First-principles data

β-Si3N4, germanium at the silicon position paired with a nitrogen monovacancy, charge 0, spin 1/2, on the N site with 3 Si at a mean 1.73 Å, about Cs symmetry, nucleus: N with 3 Si at 1.73 to 1.75 Å, 3.69 Å from the atom with the most spin, mean of 2 alike by DD-PBE0 on HSE06 geometries -> isotropic ¹⁴N hyperfine coupling a 8.29 MHz, axial ¹⁴N hyperfine coupling b (A∥ = a + 2b) 0.90 MHz, quadrupole coupling eQVzz/h of ¹⁴N -2.36 MHz, net spin on the atom (in its Voronoi cell) 0.017 electrons